CuYOSe (P4/nmm, #129), (100) face, t_film = 3.8 Å by HSE06 -> mean distance to the nearest neighbour 2.254 Å, distance between the film's outermost nuclei 2.841 Å, shortest distance between two atoms 2.116 Å
TiNbSb (I4mm), (100) surface, 3.5 Å film by r2SCAN -> mean distance to the nearest neighbour 2.678 Å, distance between the film's outermost nuclei 1.644 Å, shortest distance between two atoms 2.604 Å
IrMn2N (P-6m2, #187), (11-20) face, t_film = 6.6 Å by r2SCAN (remark: doubtful: the cells may be in different spin or electronic states, so their differences needn't come from the stated change) -> mean distance to the nearest neighbour 2.123 Å, distance between the film's outermost nuclei 5.709 Å, shortest distance between two atoms 1.954 Å
CuInS2 (Pnma), (100) surface, 6.4 Å film by HSE06 -> mean distance to the nearest neighbour 2.245 Å, distance between the film's outermost nuclei 5.730 Å, shortest distance between two atoms 2.146 Å
NiRu4Zr5 (P4/mmm, #123), (110) face, t_film = 9.1 Å by r2SCAN -> mean distance to the nearest neighbour 2.691 Å, distance between the film's outermost nuclei 7.049 Å, shortest distance between two atoms 2.582 Å
AlLa3Mg, (001)-oriented film, approximately 11 Å in thickness, {110}-oriented in the parent tetragonal frame, lutetium in place of the outermost lanthanum by PBEsol -> mean distance to the nearest neighbour 3.168 Å, height between the outermost atoms 8.971 Å, distance from a replaced site to the nearest atom of the rest of the film 3.085 Å
MnAgZn (P4/nmm), (110) surface, 3.9 Å film by r2SCAN -> mean distance to the nearest neighbour 2.461 Å, distance between the film's outermost nuclei 2.103 Å, shortest distance between two atoms 2.028 Å
Cu2NiMn (I-4m2, #119), (100) face, t_film = 5.4 Å by r2SCAN -> mean distance to the nearest neighbour 2.484 Å, distance between the film's outermost nuclei 3.820 Å, shortest distance between two atoms 2.426 Å
AlTe (C2/m), sheet, 1 layer by r²SCAN+D3(BJ) -> mean distance to the nearest neighbour 2.604 Å, height between the outermost atoms 5.654 Å, lattice constant a 4.094 Å, lattice constant b 23.57 Å
InCuAg4 (P4/mmm, #123), (110) face, t_film = 4.2 Å by r2SCAN -> mean distance to the nearest neighbour 2.694 Å, distance between the film's outermost nuclei 3.404 Å, shortest distance between two atoms 2.535 Å
BaSrCdPBi (Cmc2_1, #36), (010) face, t_film = 17.0 Å by HSE06 -> mean distance to the nearest neighbour 2.890 Å, distance between the film's outermost nuclei 15.86 Å, shortest distance between two atoms 2.664 Å
GaCr2C (R3m, #160), (11-20) face, t_film = 8.5 Å by PBEsol -> mean distance to the nearest neighbour 2.059 Å, distance between the film's outermost nuclei 7.167 Å, shortest distance between two atoms 1.858 Å
Ti4AgZn (P4/mmm), (110) surface, 4.2 Å film by r2SCAN -> mean distance to the nearest neighbour 2.659 Å, distance between the film's outermost nuclei 3.311 Å, shortest distance between two atoms 2.622 Å
Y3CeS6 (P2_1/m, #11), (010) face, t_film = 3.9 Å by PBEsol -> mean distance to the nearest neighbour 2.597 Å, distance between the film's outermost nuclei 3.817 Å, shortest distance between two atoms 2.557 Å
Y2La3Mg (P4/mmm, #123), (101) face, t_film = 10.6 Å by PBEsol -> mean distance to the nearest neighbour 3.363 Å, distance between the film's outermost nuclei 8.934 Å, shortest distance between two atoms 3.182 Å
FeIr2Ni (I-4m2), (100) surface, 3.6 Å film by PBEsol -> mean distance to the nearest neighbour 2.458 Å, distance between the film's outermost nuclei 1.988 Å, shortest distance between two atoms 2.457 Å
CuLaMg (P-62m, #189), (10-10) face, t_film = 6.6 Å by r2SCAN -> mean distance to the nearest neighbour 2.855 Å, distance between the film's outermost nuclei 5.312 Å, shortest distance between two atoms 2.648 Å
FeCo3Pd2 (P3m1), (11-20) surface, 6.5 Å film by PBEsol -> mean distance to the nearest neighbour 2.412 Å, distance between the film's outermost nuclei 5.484 Å, shortest distance between two atoms 2.293 Å
IrLa2Ca (R-3m, #166), (11-20) face, t_film = 8.3 Å by PBEsol -> mean distance to the nearest neighbour 2.982 Å, distance between the film's outermost nuclei 6.104 Å, shortest distance between two atoms 2.695 Å
BiAu4Pd4, (100)-oriented film, about 9 Å thick, orientation given in the ordered crystal's axes, with lithium in place of the outermost gold by PBEsol -> mean distance to the nearest neighbour 2.746 Å, height between the outermost atoms 7.082 Å, distance from a replaced site to the nearest atom of the rest of the film 2.742 Å
FeB-type HfSi, (001) face, t_film = 7.8 Å by r2SCAN -> mean distance to the nearest neighbour 2.540 Å, distance between the film's outermost nuclei 6.780 Å, shortest distance between two atoms 2.404 Å
OsK2Cs2O4 (C2/m, #12), (010) face, t_film = 6.4 Å by HSE06 -> mean distance to the nearest neighbour 2.272 Å, distance between the film's outermost nuclei 4.782 Å, shortest distance between two atoms 1.842 Å
Pd2ZrMg, (110)-oriented film, about 9 Å thick, with zinc in place of the outermost magnesium by PBEsol -> mean distance to the nearest neighbour 2.689 Å, height between the outermost atoms 6.658 Å, distance from a replaced site to the nearest atom of the rest of the film 2.731 Å
In2Cu3 (P-3m1, #164), (0001) face, t_film = 16.1 Å by r2SCAN -> mean distance to the nearest neighbour 2.574 Å, distance between the film's outermost nuclei 14.49 Å, shortest distance between two atoms 2.549 Å